DFT results

crystal & space group & case & theory & remark & result & experimental value \\
\hline
Ni$_4$Pd$_2$WZn & #115 & - & MGGAC & - & average DOS within approximately ±0.2 eV of the Fermi level 0.316 states/eV per atom & - \\
CrMn$_3$Mo$_2$ & #166 & - & HSE12s & - & average DOS within approximately ±0.2 eV of the Fermi level 0.792 states/eV per atom & - \\
C$_{16}$H$_{10}$CdN$_4$O$_2$ & #2 & - & r2SCAN+D3(BJ) & - & directionally averaged hole effective mass (harmonic mean) 2.284 m_0; polycrystalline shear modulus in the Voigt-Reuss-Hill approximation 7.49 GPa; Hill-averaged Young's modulus 19.62 GPa; Poisson's ratio from the Hill-averaged bulk and shear moduli 0.310 & - \\
CuV3O8 & C2/m & +1% biaxial strain in the (010) plane & r2SCAN+D3(BJ) & doubtful: the result may have an error that comes from the set-up or the analysis & net magnetic moment μ 0.2 μB/atom & - \\
HI$_3$ & #11 & - & r2SCAN+D3(BJ) & without LO-TO splitting & highest phonon wavenumber at q = 0 (without LO–TO splitting) 2226 cm^-1 & - \\
Sn$_2$Ta & #70 & - & SevenNet-0 (machine-learned potential) & - & ΔE$_f$ 0.0 eV atom⁻¹ & - \\
MnN$_2$Se$_2$ & #164 & under biaxial strain of +3% in the (0001) plane & r2SCAN+rVV10 & - & volume 22 Å^3/atom & - \\
MgO$_3$Zn$_2$ & #119 & under biaxial strain of +2% in the (110) plane & DFT (PBEsol) & - & volume 12 Å^3/atom & - \\
Sr3V2O8 & R-3m & -1.5% biaxial strain in the (0001) plane & r2SCAN meta-GGA & doubtful & directionally averaged hole effective mass (harmonic mean) 1.968 m_0 & - \\
AgZnTe2 & Amm2 & - & BEEF-vdW & doubtful: it includes the strain energy of another functional's geometry & ΔE$_f$ -0.1 eV atom⁻¹ & - \\
AgScSe$_2$ & #12 & - & r2SCAN meta-GGA & - & ΔE$_f$ -1.3 eV atom⁻¹ & - \\
CoPt$_2$Sc$_3$ & #123 & P = 4 GPa & PBEsol+SOC & - & average DOS within approximately ±0.2 eV of the Fermi level 0.610 states/eV per atom; largest orbital moment magnitude on any atom 0.034 μ_B & - \\
Ag$_2$GaS$_4$Sc & #5 & C2-type ordering & PET-MAD-S 1.6 (machine-learned potential) & - & shear sound speed (polycrystalline) 1.733 km s⁻¹; θ$_D$^el 205.9 K & - \\
SC16 GaAs & Pa-3 & - & r2SCAN meta-GGA & - & compression modulus 68 GPa & GaAs (F-43m): bulk modulus = 76.9 GPa (extrapolated to 0 K) \\
Cl$_6$LiNaPb$_2$ & #146 & R3 site ordering, fraction of unlike pairs = 25% & r2SCAN meta-GGA & - & E$_{rel}$ (reference: R3 ordering, 100% unlike pairs) 18.35 meV/atom & - \\
Sb$_2$Te$_3$ & - & freestanding sheet & DFT (PBEsol) & - & ionisation energy 4.8 eV & - \\
KNbN2 & Fd-3m & - & PET-MAD-S 1.6+D3(BJ) (machine-learned potential) & - & volume 21 Å^3/atom & - \\
AlLuCl$_6$ & C2 & - & PBEsol0 & - & calculated band gap E$_g$ 6.8 eV & - \\
PbS$_4$Sr$_3$ & #123 & keeping the Sr$_3$CaS$_4$ lattice & DFT (PBEsol) & - & compression modulus 62 GPa & - \\
AsIn$_5$P$_2$SnTe & #1 & - & r2SCAN meta-GGA & - & average electron effective mass 0.03 m_0 & - \\
Sn7S6Te & R-3m & on the lattice of Pb7S6Te & r2SCAN meta-GGA & - & ⟨d$_{NN}$⟩ 3.010 Å; average nearest-neighbor distance at the 6-coordinate Sn site 3.028 Å & - \\
BaMn$_2$PSb & #107 & FM ordering & r2SCAN meta-GGA & - & average DOS within approximately ±0.4 eV of the Fermi level 0.619 states/eV per atom; spin polarization near E$_F$ -12.09 %; max. atomic spin moment m$_s$ 2.317 μ_B & - \\
K2UF6 & P-62m & - & r2SCAN meta-GGA & - & ΔE$_f$ -3.7 eV atom⁻¹ & - \\
C6H8Cl6Cu2N4 & P-1 & -2.4% biaxial strain in the (001) plane & M11 & not the ground state & max. atomic spin moment m$_s$ 0.743 μ_B & - \\